Simulation summary

Calculations on ReMo₂S₃Se₃ (Cm) with DFT (PBEsol) yield a theoretical E_g of 0.00 eV.
With DSH, we obtain for C2N4O4S3 (C2/c) (at 3 GPa) a theoretical E_g of 3.49 eV.